Q: What does PBEsol ΔSCF on r²SCAN+rVV10 geometries give for a surface W atom (bonded to 10 W, and to C and W of the adsorbate; level with the adsorbate-free surface's top heavy atom) beside the adsorbed product of the step W(CO)5* → W(CO)4* + CO* (earlier: W(CO)6 dissociates at its bond to CO) on clean W(110) (adsorbed at an areal density of 0.88/nm²) (remark: its lab check passed, but had no case like this; the product may have lower forms)?
A: The BE(W 4f7/2) relative to the Fermi edge with single-line experimental calibration is 31.05 eV and the W 4f7/2 chemical shift referenced to the substrate's own W 4f7/2 line is -0.35 eV.